Simulation summary

Si(110), with one H on each top Si atom versus amorphous HfO2 with 6.7 OH per nm², initial uptake of MoO2Cl2 after the inhibitor (dimethylamino)trimethylsilane (100 Pa; a full layer wherever it stays), precursor pressure at the surface 10 Pa / transition-state theory on optB88-vdW//r2SCAN+rVV10 (no better than guessing on published processes) (remark: r2SCAN+rVV10 missed its lab check on sticking probabilities; first steps on ideal surfaces, not a film's selectivity; one patch of a glass that a learned potential made; the limits are for a further step that takes 1 s or no time; this approach missed its lab check on selectivity) / lower limit of log10 of the uptake rate on H-terminated Si(110) over that on HfO2 (250 °C): -8.3 / upper limit of log10 of the uptake rate on H-terminated Si(110) over that on HfO2 (250 °C): -6.7
Cu substituting for Ru in amorphous Ru$_{37}$Ta$_{37}$N$_{26}$, mean of the per-site values / PBEsol on r2SCAN geometries (remark: not checked against measurements; a learned potential made the glass; only 1 site gave a value; sites were chosen for an easy hop of the host's atom) / binding energy to a neighbouring Ru vacancy (positive if they attract): 0.22 eV / activation energy of the vacancy hop relative to Ru's own (barrier difference less binding): -1.10 eV
amorphous indium gallium zinc oxide (In:Ga:Zn = 2:3:1 in atomic ratio) with interstitial hydrogen, N = 174 atoms, sample 1 / DD-PBE0 (remark: a learned potential made the glass; not checked against measurements) / transition level below conduction band (+1/-1, between each charge's most stable site, counting only the hydride at -1): -0.45 eV / transition level below conduction band (+1/-1, between each charge's most stable site): -0.23 eV
interstitially incorporated K in amorphous In$_{2}$O$_{3}$, defect charge +1, E$_{F}$ at mid-gap, mean over cells (lowest-energy site in each) / r2SCAN+rVV10 on r2SCAN geometries (remark: not checked against measurements; a learned potential made the glass) / solution energy (against bulk K): -1.88 eV / solution energy (against a free K atom): -2.80 eV
bare TiN(100) following fluorine adsorption, 16.8 × 10¹⁴ cm⁻² F added, removal of one surface atom as TiF4(g), 0.71 nm² surface cell / RPBE//r2SCAN+rVV10 (remark: not checked against measurements; a rebuilt layer, which a real surface needn't reach; an upper bound; the slab may be too thin) / removal energy (at the easiest site found, with any ligands taken from the surface): 2.73 eV
low-cristobalite SiO$_{2}$ (101) facet terminated by single silanols at 4.9/nm², surface O atom (bonded to Si, and to Hf of the adsorbate; 0.4 Å below the adsorbate-free surface's top heavy atom) beside the adsorbed product of the step O-Hf(C5H5)(NMe2)2* + H2 → O-HfH(C5H5)(NMe2)* + HNMe2 (earlier: HfCp(NMe2)3 binds at O-H and loses NMe2 as HNMe2), adsorbate coverage of 0.61 per nm² / r2SCAN ΔSCF on r2SCAN+rVV10 geometries (remark: its lab check passed, but had no case like this; the product may have lower forms) / core-level O 1s binding energy (from the vacuum level of the adsorbate-free surface, calibrated to one measured line): 536.78 eV / core-level O 1s binding-energy shift (relative to the substrate's own line): -1.19 eV / initial-state part of the O 1s shift (relative to the substrate's own line): -0.49 eV / final-state (screening) part of the O 1s shift (relative to the substrate's own line): -0.70 eV
gas-phase reaction e + BH$_{2}$(OH$_{2}$) → H$_{2}$O⁺ + BH$_{2}$ + 2e / ωB97M-V//ωB97X-D3(BJ) (remark: not checked against measurements; the neutral has a lower form) / thermochemical threshold energy at 0 K: 13.05 eV
monoclinic hafnium dioxide [P2$_{1}$/c], Si$_{Hf}$, total spin moment of 1 μB in the -1 charge state and 0 μB in the -2 charge state / HISS / mass-weighted displacement ΔQ between the charge states (-1/-2): 1.98 amu^½ Å / largest displacement of an atom between the charge states (-1/-2): 0.13 Å